Task: estimate the LDA result for tetragonal (P42/nmc) Hf0.5Zr0.5O2 with Al on 6.25% of the cation sites and Ta on 6.25% of the cation sites (stress-free, one quasi-random Hf14Zr14Al2Ta2O64 cell) (remark: not checked against measurements; the tetragonal cell is distorted, and is tetragonal only on average).
Answer: mean optical dielectric constant 5.30

Task: estimate the DD-RSH-CAM result for Se on O's site in Si2ON2 (Cmc21) (remark: this charge state isn't settled).
Answer: Se–Si nearest-neighbour bond length for charge -2 2.40 Å, Se dopant offset from the lattice site at q = -2 1.80 Å, Se–Si nearest-neighbour bond length for charge -3 2.45 Å and Se dopant offset from the lattice site at q = -3 2.14 Å

Task: estimate the r2SCAN result for an O atom (neighbours Ga at 1.91 Å (which has 4 O), Zn at 1.95 Å (4 O), In at 2.15 Å (5 O), In at 2.49 Å (5 O); H at 2.24 Å; 2.24 Å from the defect) at interstitial H (charge 0; as H on metal; nearest metals In at 2.3 Å, In at 2.5 Å, In at 2.6 Å, Ga at 2.7 Å and In at 2.8 Å) in low-density a-InGaZnO4 (ρ = 4.75 g/cm³) (remark: a learned potential made the glass; the structure isn't a minimum in HSE06; this form is never the stable one in HSE06).
Answer: s-like net spin within the atom's PAW radius 0.003 electrons and p-projected spin density integrated over the atomic PAW sphere 0.070 electrons

Q: What does r2SCAN+rVV10 give for the reaction [C2H5O]* + Hf(MeCp)2Me(OMe) → Me* + [C2H5O]Hf(MeCp)2(OMe) (Hf(MeCp)2Me(OMe) = methoxo(methyl)bis(methylcyclopentadienyl)hafnium) at a full inhibitor layer of ethanol (bound by EtOH → C2H5O* + ½ H2; 5.7 per nm²), less one molecule per cell, on bare Ru(0001) (1.57 nm² cell) (remark: an unconfirmed saddle)?
A: The transition-state Bader charge of the reacting Ru atom is 0.22 e, the transition-state Bader charge of the reacting O atom is -1.16 e, the transition-state Bader charge of the reacting Hf atom is 2.31 e and the transition-state Bader charge of the reacting C atom is -0.34 e.

Q: What does r2SCAN+rVV10 give for a substrate-free HfO2 film 8 cation layers thick, cut parallel to the (001) plane of the monoclinic P21/c crystal (without adsorbed species) (remark: not checked against measurements; the k-mesh can miss a band edge)?
A: The energy from the valence band maximum to the vacuum level (average of both surfaces) is 7.39 eV, the E_ea averaged over the two sides is 3.21 eV and the calculated band-gap energy (counting any surface states) is 4.2 eV.

Task: estimate the detailed balance with unit sticking on optB88-vdW//rev-vdW-DF2 result for the CH3CH(CH3)OH/Rh(111) adsorption system (remark: the same calculation in rev-vdW-DF2 missed its lab check on binding energies).
Answer: log10(k_d/s⁻¹) for desorption at 200 °C 7.6, log10(k_d/s⁻¹) for desorption at 300 °C 9.1 and log10(k_d/s⁻¹) for desorption at 400 °C 10.1

Task: estimate the LAK on r2SCAN geometries result for an O atom (bonded to 2 In and 1 Ga; 2.72 Å from the defect) at an O vacancy holding two H (charge 0; as two H on metals; the missing O was bonded to 2 In and 1 Ga; nearest metals Ga at 1.8 Å, In at 2.1 Å, In at 2.4 Å, Ga at 3.4 Å and Zn at 3.5 Å) in In-Ga-Zn oxide (amorphous, 3:1:2 metal atomic ratio) (remark: such values missed their lab check; a learned potential made the glass).
Answer: C_Q (e²qQ/h) of ¹⁷O 2.65 MHz

Task: estimate the PBEsol + Boltzmann transport with a constant mean free path result for IrTe2 (C2/m) (r2SCAN structure, axes b < c < a) (remark: the same calculation in r2SCAN missed its lab check; so anisotropic that a polycrystal's value can lie far from the mean).
Answer: apparent carrier conc. n_Hall at 295 K (from magnitude of avg. R_H) 1.66 ×10²² cm⁻³ and carrier Hall mobility normalised to a mean free path of 1 nm at 295 K 0.676 cm2/V·s

Task: estimate the rev-vdW-DF2//r2SCAN+rVV10 result for the etch step (*NH)SiF3 + HF(g) + H2O(g) → *NH2 + H2O(g) + SiF4(g) (HF breaking the last Si-N back bond, with H2O as the proton's relay) on SiO2(101) surface in the α-cristobalite phase with a silanol number of 4.9 OH/nm² (single silanols) (simulation cell of 1.63 nm²) (remark: not checked against measurements).
Answer: coadsorption energy E_coads of both reactant molecules (negative = bound) -1.27 eV, ΣE(isolated products) − ΣE(isolated reactants) -0.67 eV, final-state energy relative to the separated reactants (products still adsorbed) -1.29 eV and ΔE for desorbing both volatile reaction products 0.62 eV

Q: What does r2SCAN+rVV10 give for ZrO2:Y (Pca2₁, 6.25% cation-site substitution, 1.56% of O sites vacant for charge balance) (biaxially strained (-2%) (001) film, single Zr30Y2O63 SQS, coherent polarization reversal, O-crossing path through Pbcm (cation planes traversed))?
A: The mean distance moved by the anions relative to the cations is 0.710 Å and the path-averaged Z* per anion is -1.96 e.

Q: What does rev-vdW-DF2//r2SCAN+rVV10 give for the reaction Si2H6(g) → Si2H5* + H* (dissociative adsorption) at the two atoms of one dimer (bare Si and bare Si) on clean Si0.75Ge0.25(001)-(2×1) with a_in-plane = a_Si (ε = −1.0%) (A = 2.36 nm² per surface cell) (remark: not checked against measurements; one random arrangement of the alloy)?
A: The adsorption energy before reaction (negative if bound) is -0.55 eV and the ΔE_rxn from the separated reactants to the product is -2.22 eV.

Q: What does RPBE//rev-vdW-DF2 give for iridium (111) substrate carrying an adsorbed layer of atomic fluorine (in-plane cell area 1.03 nm²) (remark: at best metastable in rev-vdW-DF2; a forced packing, past saturation)?
A: The average formation energy per adsorbed species at 21.3 per square nanometre, relative to F2 in the gas phase is -0.92 eV.

Q: What does harmonic transition-state theory on rev-vdW-DF2 give for the dissociation of adsorbed N2H4 into adsorbed NH2NH and H on Br-precovered Mo(110) (6.2 Br atoms per nm²) (in-plane cell area 1.12 nm²) (remark: this method missed its lab check on clean surfaces' barriers)?
A: The log10 of the rate constant of the forward reaction in s⁻¹ at 200 °C is 7.1, the log10 of the rate constant of the forward reaction in s⁻¹ at 300 °C is 8.1, the log10 of the rate constant of the forward reaction in s⁻¹ at 400 °C is 8.9 and the log₁₀(k_−1/s⁻¹), reverse step, per site with θ = 1 for each reacting adsorbate, T = 300 °C is -1.3.

Task: estimate the transition-state theory on r2SCAN+rVV10 (no better than guessing on published processes) result for the initial uptake of RuO4 after the inhibitor 1,3-dimethylimidazol-2-ylidene (100 Pa; a full layer wherever it stays) on clean TiN(100) slab versus an a-Si3N4 slab with mixed termination (4.3 NH2 + 4.3 NH per nm²) (gas-phase precursor at a pressure of 10 Pa) (remark: this method missed its lab check on sticking probabilities; first steps on ideal surfaces, not a film's selectivity; one patch of a glass that a learned potential made; the limits are for a further step that takes 1 s or no time; the slab has a lower form; this approach missed its lab check on selectivity; uptake on TiN(100) is rough).
Answer: lower-bound log₁₀ uptake-rate ratio, TiN(100)/Si3N4, at 150 °C 7.5, lower-bound log₁₀ uptake-rate ratio, TiN(100)/Si3N4, at 250 °C 6.9, lower-bound log₁₀ uptake-rate ratio, TiN(100)/Si3N4, at 350 °C 6.4, upper end of the estimated range of log10 of the TiN(100)-to-Si3N4 uptake rate ratio at 150 °C 10.4, upper end of the estimated range of log10 of the TiN(100)-to-Si3N4 uptake rate ratio at 250 °C 9.2 and upper end of the estimated range of log10 of the TiN(100)-to-Si3N4 uptake rate ratio at 350 °C 8.4

Q: What does r2SCAN give for Sb_i in amorphous Si3N4 (E_F at midgap) (remark: not checked against measurements; a learned potential made the glass; the guest binds to a flaw of the glass in some cells)?
A: The most stable charge state is 0.00 e.

Task: estimate the r2SCAN with HSE06 band edges result for P on B's site in BN (F-43m) (with the pure elements as reservoirs) (remark: an unsure finite-size correction; not checked against measurements).
Answer: formation energy ΔE_f with the Fermi level at the center of the bandgap 6.13 eV and favoured charge state with the Fermi energy at the middle of the band gap 2 e

Task: estimate the ωB97M-V//ωB97X-D3(BJ) result for the gas-phase dissociation ZrMeCl3⁻ → ZrMeCl2 + Cl⁻ (remark: not checked against measurements).
Answer: energy of dissociation at 0 K 2.78 eV

Q: What does r2SCAN+SOC give for Nb2Se (C2/m) (r2SCAN-optimized geometry with lattice parameters b < c < a)?
A: The ρ_0λ from the directionally averaged conductivity in the constant-mean-free-path approximation is 26.7 ×10⁻¹⁶ Ω m².

Task: estimate the ωB97M-V//r2SCAN+rVV10 result for HCl adsorbed on hydroxylated wurtzite ZnO(10-10), with 3.0 terminal OH, 3.0 bridging OH and 3.0 H2O per nm² (coverage 0.75 per nm², reacted: split into Cl (unbound) and H (on O), 1 Cl-H bond opened) (remark: not checked against measurements; other products may be lower).
Answer: energy of reactive adsorption from the gas phase, negative for exothermic adsorption -1.16 eV

Q: What does scalar-relativistic r2SCAN give for an isolated pair of neutral Ir and Tl atoms (lowest electronic state found, spin-unrestricted)?
A: The ⟨S^2⟩ at 1.6 Å separation is 0.00, the ⟨S^2⟩ at 1.8 Å separation is 2.02, the ⟨S^2⟩ at 2 Å separation is 2.02, the ⟨S^2⟩ at 2.2 Å separation is 2.02 and the ⟨S^2⟩ at 2.4 Å separation is 2.02.

Task: estimate the CCSD(T)//ωB97X-D3(BJ) result for e + RhOF2 → F + RhOF+ + 2e (dissociative ionization, gas phase) (remark: not checked against measurements; some of this molecule's thresholds have a large triples correction).
Answer: reaction threshold energy from thermochemistry at 0 K 13.58 eV

Q: What does optB88-vdW on rev-vdW-DF2 geometries give for an ordered monolayer of the thiol C7H8S (R-SH → RS* + ½ H2, R = benzyl) on bare W(110) surface (grafting density 4.72 molecules/nm², 2 per simulation cell) (remark: this kind of calculation missed its lab check; such changes were mostly too negative; noisy by about 0.05 eV)?
A: The work function shift ΔΦ on coating is -1.55 eV.

Task: estimate the PBEsol ΔSCF on r2SCAN+rVV10 geometries result for a C atom (in CH3; bonded to 3 H, and to Al of the surface) of reacted SiMe3(OMe) (split into C3H9OSi (on Al and O) and CH3 (on Al)) on bare (0001) surface of α-Al2O3 (θ = 0.73 nm⁻²) (remark: not checked against measurements; other products may be lower).
Answer: core-level C 1s binding-energy shift (relative to C bonded to 3 H and Si in gaseous SiMe3(OMe)) -1.67 eV

Q: What does r2SCAN give for B3-type AlN with B at 16.7% cation-site occupancy (σ = 0, single SQS configuration, Al40B8N48) (remark: not checked against measurements)?
A: The cell parameter a is 4.251 Å.

Task: estimate the r2SCAN+rVV10 result for the reaction B-C + HF → B-F + H-C of one molecule with one B-C bond in amorphous Si28B24N54C8H10 cell representing SiBCN with 8 at.% H (single typical site: bond length 1.78 Å, B under attack with 3 N and 1 C neighbors, departing C with 3 B and 1 Si neighbors at 81°, 94° and 122° to the bond) (remark: this method missed its lab check on reaction energies; the glass is a bond-switching model; this glass's gap and easiest reactions may be those of defects; the molecule splits at another bond first).
Answer: reaction free energy ΔG (T = 25 °C, p = 1 bar for each gas) 0.45 eV, reaction free energy ΔG (T = 400 °C, p = 1 bar for each gas) 1.07 eV and reaction free energy ΔG (T = 900 °C, p = 1 bar for each gas) 1.90 eV

Task: estimate the r2SCAN result for ZrO2:Yb (Pca2₁, 12.5% cation-site substitution, 3.12% of O sites vacant for charge balance) (σ = 0, single SQS configuration, Zr28Yb4O62) (remark: not checked against measurements).
Answer: mean optical dielectric constant 4.86

Q: What does harmonic transition-state theory on optB88-vdW//rev-vdW-DF2 give for the reaction NH3* + F* → NH2* + HF* on Si-terminated TaSi2(10-12) (remark: the same calculation in rev-vdW-DF2 missed its lab check on barriers; the saddle is mainly another motion than the bond's breaking)?
A: The log10 k_fwd (s⁻¹ per site, unit coverages) at 200 °C is 0.2, the log10 k_fwd (s⁻¹ per site, unit coverages) at 300 °C is 2.4, the log10 k_fwd (s⁻¹ per site, unit coverages) at 400 °C is 3.9 and the log₁₀(k_−1/s⁻¹), reverse step, per site with θ = 1 for each reacting adsorbate, T = 300 °C is 6.6.

Q: What does rev-vdW-DF2 give for CH3C(CH2)CH3 on Si-terminated Mo5Si3(110) (remark: this method missed its lab check)?
A: The adsorption energy ΔE_ads (exothermic negative) is -1.36 eV and the E_form using CH4 gas and H2 gas as references is 1.93 eV.

Q: What does r2SCAN give for an O atom (bonded to 3 Ga; 3.48 Å from the defect) at interstitial H (charge -1; as H on metal; nearest metals Ga at 1.7 Å, Zn at 1.7 Å, Ga at 2.5 Å, Zn at 2.7 Å and Ga at 3.0 Å) in amorphous In-Ga-Zn oxide (In:Ga:Zn = 1:2:1) (remark: such values missed their lab check; a learned potential made the glass; usually not the lowest form at this charge; includes a lasting rearrangement of the glass)?
A: The C_Q (e²qQ/h) of ¹⁷O is 5.22 MHz and the EFG asymmetry parameter η is 0.46.

Q: What does r2SCAN ΔSCF on r2SCAN+rVV10 geometries give for an F atom (in F3Si; bonded to Si; one of 3 alike) of reacted SiF4 (split into F3Si (on Si) and F (on Si)) on bare Si(100) in the p(2×2) buckled-dimer reconstruction (θ = 0.85 nm⁻²) (remark: not checked against measurements; other products may be lower)?
A: The chemical shift ΔE_b of the fluorine 1s binding energy relative to fluorine bonded to silicon in SiF4 vapour is -2.79 eV, the initial-state component of the F 1s binding energy shift with respect to F bound to Si in gaseous SiF4 is -0.60 eV and the F 1s core-level shift minus its initial-state part, relative to F bonded to Si in gas-phase SiF4 is -2.19 eV.

Q: What does RPBE//r2SCAN+rVV10 give for the reaction Zr* + 4 F* + 3 SiCl4(g) → Zr vacancy + ZrFCl3(g) + 3 SiFCl3(g) at a top Zr atom (originally bonded to 6 F) on β-ZrF4(-111) (1.80 nm² cell) (remark: r2SCAN+rVV10 missed its lab check on which materials etch)?
A: The overall energy of reaction per atom etched is -0.14 eV.

Task: estimate the r2SCAN+rVV10 result for the reaction HfCl2* + F* + HCl(g) → HfCl3* + HF(g) at a top Hf atom (originally bonded to 6 F) on amorphous HfF4 (1.39 nm² cell) (remark: not checked against measurements; a state may be metastable; one site of one small amorphous model).
Answer: reaction energy of ligand uptake 0.43 eV